First-principles data

1. amorphous InGaZnO4 (a-InGaZnO4), O atom (bonded to 2 In, 1 Ga and 1 Zn; 3.24 Å from the defect) at an O vacancy holding one H (charge +1; as H on metal; the missing O was bonded to 2 Ga and 1 Zn; nearest metals Zn at 2.2 Å, Ga at 2.2 Å, Ga at 2.4 Å, Zn at 2.8 Å and Ga at 3.2 Å): LAK on r2SCAN geometries (remark: such values missed their lab check; a learned potential made the glass) quadrupole coupling C_Q of ¹⁷O -3.00 MHz